{"formula": "TiTaNbMo6", "sg": "#149", "xc": "r²SCAN+rVV10", "remark": "doubtful: it includes the strain energy of another functional's geometry", "energy of mixing from TiTa2Mo6 and TiNb2Mo6 in the P-31m structure [meV/atom]": 0.204}